Computed values

triclinic bismuth mercury beryllium fluoride (BiHg2BeF7) (P1)
functional: r²SCAN
density: 7.27 g/cm³
energy above competing phases: 55 meV/atom
cohesive energy: 3.54 eV/atom

orthorhombic lutetium nickel germanide (Lu3Ni2Ge3) (Cmcm)
functional: r²SCAN
spin polarisation of the current, negative for the minority spin: 0.0 %
lowest plasma frequency of any direction: 2.20 eV
highest plasma frequency of any direction: 3.35 eV
resistivity times mean free path: 29.2 10⁻¹⁶ Ω m²
resistivity times mean free path, along the best axis: 21.2 10⁻¹⁶ Ω m²
resistivity times mean free path, along the worst axis: 44.2 10⁻¹⁶ Ω m²

orthorhombic Dy-Pt-Ga compound Dy2Pt4Ga3 (Cmce)
functional: r²SCAN
energy of formation: -1.11 eV per atom

rhombohedral ordered KSn0.5Ge0.5H3 (R3m)
functional: r2SCAN+rVV10
energy of formation: -0.09 eV per atom

tetragonal lutetium iridium boride (LuIr2B2) (I4/mmm)
functional: r²SCAN
energy of formation: -0.76 eV per atom

orthorhombic technetium tin arsenide (Tc3SnAs6) (Cmce)
functional: r2SCAN+rVV10
energy of formation: -0.29 eV per atom

hexagonal titanium aluminum nitride (Ti2AlN) (P63/mmc)
functional: GGA-PBEsol
resistivity at 300 K: 18.1 μΩ cm
expt.: resistivity = 25 μΩ cm (300 K, residual resistivity ratio 8.6)

senarmontite (Sb2O3)
functional: r2SCAN with independent particles and HSE06's gap, at long wavelengths
long-wave birefringence by independent particles: 0.000
long-wave refractive index by independent particles: 2.06
expt.: refractive index = 2.1 (senarmontite, at 589 nm); Sb2O3 (valentinite, Pccn): size of the birefringence = 0.17 (single crystal)

trigonal ordered AlI1.5Br1.5 (P31m)
functional: HSE
theoretical band gap: 3.04 eV

CaHo3Ni4B16 (Pm)
functional: r²SCAN
energy of formation: -0.54 eV per atom

orthorhombic cesium gold selenide (CsAuSe) (Cmcm)
functional: r²SCAN
electronic permittivity: 4.50

LaOsH6 (R-3m)
functional: r²SCAN
net moment: 0.12 μB per atom